Calculated properties

Calculations on trigonal ordered Ta0.5Nb0.5S2 (space group P-3m1) with DFT-r2SCAN yield a ρ_calc of 5.46 g/cm³, an energy relative to the most stable decomposition products of 37 meV atom⁻¹, an E_coh of 5.54 eV atom⁻¹ and a N(E_F) of 0.59 per eV per atom.

With DFT-r2SCAN, we obtain for tetragonal LiZr2GaAl4 (space group P4/mmm) a calculated band gap of 0.0 eV.

Calculations on trigonal Cu2CoAlO4 (space group P-3m1) with DFT-r2SCAN yield a magnetization M of 0.0 μB/atom.

With DFT-HSE06, we obtain for orthorhombic gallium sesquiselenide (space group C222_1) a calculated minimum direct band gap of 1.77 eV, a ρ_calc of 4.98 g/cm³ and an energy relative to the most stable decomposition products of 18 meV atom⁻¹. Experimentally, Ga2Se3 (α, sphalerite, F-43m) has a smallest direct gap of 2.1 eV.

Calculations on rhombohedral indium selenochloride (space group R3m) with DFT-HSE06 yield a calculated minimum direct band gap of 2.51 eV.

With r²SCAN+rVV10, we obtain for hexagonal KZrSe2 (space group P6_3/mmc) (remark: the magnetic order is undecided) a largest local moment of 0.48 μ_B, a magnetisation μ_0M of 0.05 T, an unsigned degree of spin polarisation at E_F of 28 % and a FM stabilisation energy against the most favourable competing order of 0.0 meV per magnetic atom.

With DFT-r2SCAN, we obtain for cubic Fe2PtGe (space group F-43m) a largest local moment of 3.07 μ_B, a magnetisation μ_0M of 1.24 T, an unsigned degree of spin polarisation at E_F of 9 % and a FM stabilisation energy against the most favourable competing order of 82 meV per magnetic atom.

Calculations on orthorhombic Cs2TiS3 (space group Cmcm) with r²SCAN+rVV10 yield a static dielectric constant κ of 10.

With r²SCAN+rVV10, we obtain for trigonal HfBO (space group P-3m1) a ΔH_f of -2.1 eV atom⁻¹.

With DD-r²SCANH, we obtain for orthorhombic Sc(CN2)F (space group Pmmm) a DD-r2SCANH minimum direct gap minus fundamental gap of 0.00 eV.

Calculations on cubic Li2ThCd (space group Fm-3m) with DFT-r2SCAN yield a ΔH_f of 0.0 eV atom⁻¹.

With DFT-r2SCAN, we obtain for tetragonal PbAl2S4 (space group I422) a high-frequency dielectric constant ε_∞ (r2SCAN) of 6.28.

Calculations on tetragonal Rb4UO5 (space group I4) (temperature: 300) with DFT-r2SCAN yield a 4-phonon to total scattering rate ratio for heat-carrying modes (phonon BTE, r2SCAN, 300 K) of 10 % and a phonon mean-free-path at a normalised accumulated thermal conductivity of 0.5 at 300 K (Peierls–Boltzmann equation, r²SCAN) of 23.0 nm.

Calculations on Ca2InH2 (space group I4/mmm) with DFT-PBEsol yield a ρ_calc of 3.46 g/cm³ and a N(E_F) of 0.49 per eV per atom.

Calculations on ZnSc2O4 (space group R3m) (temperature: 300) with Boltzmann equation in PET-MAD, on a structure that the potential relaxed and DFT didn't yield a relative weight of the Wigner coherence term in κ_lat at 300 K (BTE with an ML interatomic potential) of 6 %, a MLIP-BTE ratio of four-phonon to total scattering for heat-conducting modes at T = 300 K of 7 % and a thermal-conductivity-weighted median phonon mean free path at 300 K from the BTE with a machine-learning interatomic potential of 17.5 nm.

With DFT-r2SCAN, we obtain for hexagonal Zr6CoIn2 (space group P-62m) an average volume per atom of 22 Å³ per atom.

Calculations on Nb5B3C (space group Cmcm) with DFT-r2SCAN yield a ρ_calc of 7.62 g/cm³, an energy relative to the most stable decomposition products of 85 meV atom⁻¹, an E_coh of 7.16 eV atom⁻¹ and a N(E_F) of 0.33 per eV per atom.

With HSE06+D3, we obtain for (C4H5O2N3)(NH3) (space group P1) a ΔH_f of -0.4 eV atom⁻¹.

With DFT-HSE06, we obtain for trigonal InGaTeO6 (space group P312) a calculated minimum direct band gap of 3.50 eV.

Calculations on BaMg2P2 (space group P-3m1) with r²SCAN+rVV10 yield a calculated band gap of 1.4 eV.

Calculations on cubic Ba3SiS (space group Pm-3m) with DFT-r2SCAN yield a magnetization M of 0.0 μB/atom.

Calculations on LaBiO3 (space group Pnma) with r²SCAN+rVV10 yield a magnetization M of 0.0 μB/atom.

Calculations on tetragonal YRu2As2 (space group I4/mmm) (wavelength: 633, thickness: 10) with DFT-PBEsol yield a lowest plasma energy E_p over electric-field directions of 3.27 eV, a plasma frequency anisotropy ω_p,mid/ω_p,max along the principal axes of 0.63, an optical reflectivity at a wavelength of 633 nm of 47 %, a −ε_1/ε_2 at 633 nm of 0.00, a lightness in CIE L*a*b* colour space of 72 and an a* (CIE 1976 L*a*b*) of 1.

Calculations on LiSi6S (space group C2/m) with r²SCAN+rVV10 yield a ρ_calc of 2.16 g/cm³, an energy relative to the most stable decomposition products of 65 meV atom⁻¹ and an E_coh of 4.51 eV atom⁻¹.